r2SCAN+U predicts that monoclinic Ta2MnZn2O8 [#15] has an E_form of -2.60 eV atom⁻¹.
DFT (r2SCAN) predicts that cubic Fe12Mn17 [#217] has an E_form of 0.11 eV atom⁻¹.
DFT (r2SCAN) predicts that triclinic BiK3O4 [#2] has an E_form of -1.43 eV atom⁻¹.
DFT (r2SCAN) predicts that hexagonal InTh3C2 [#194] has an E_form of -0.43 eV atom⁻¹.
DFT (r2SCAN) gives orthorhombic FeLuC2 [#38] an E_form of -0.26 eV atom⁻¹.
r2SCAN+D4 gives BiCdO2Cl [P21/m] an E_form of -1.43 eV atom⁻¹.
DFT (r2SCAN) predicts that rhombohedral MnNiLa2O6 has an E_form of -2.84 eV atom⁻¹.
DFT (r2SCAN) predicts that orthorhombic Al9Ir3Ca2 [#63] has an E_form of -0.81 eV atom⁻¹.
r2SCAN+rVV10 predicts that tetragonal MgCu2GeTe4 [#82] has an E_form of -0.30 eV atom⁻¹.
r2SCAN+rVV10 gives Ba5La3Te8 [R-3m] an E_form of -1.98 eV atom⁻¹.
r2SCAN+D4 gives trigonal Nb2C [#164] an E_form of -0.59 eV atom⁻¹. When Nb2C (α, orthorhombic) is measured, the formation enthalpy is -186.3 kJ/mol.
r2SCANh predicts that trigonal Ga4CdBaO8 [#162] has an E_form of -2.16 eV atom⁻¹.
DFT (r2SCAN) predicts that rhombohedral Ta15Sr2O32 [#148] has an E_form of -2.99 eV atom⁻¹.
r2SCAN+rVV10 predicts that monoclinic ScBi3S6 [#11] has an E_form of -0.85 eV atom⁻¹.
r2SCAN+rVV10 gives Th2AsTe [R-3m] an E_form of -1.44 eV atom⁻¹.
DFT (r2SCAN) predicts that orthorhombic Fe3B [#63] has an E_form of -0.17 eV atom⁻¹.